Computed values

When a sheet of MgBi2Te4 in R-3m (2 layers) is calculated with LDA, the mean electron mass is 0.09 electron masses.

When KCuC2 in P4/mmm is calculated with HSE06, the mean electron mass is 0.58 electron masses.

When ordered Mo₀.₅W₁.₅OsTe₄ in P1, No. 1 is calculated with r2SCAN, the mean electron mass is 0.72 electron masses.

We ran SCAN+rVV10 on ordered Al₀.₂₅In₀.₅Ga₀.₂₅Se₀.₅S₀.₅ in Cm, No. 8 (remark: doubtful) and found that its mean electron mass is 0.35 electron masses.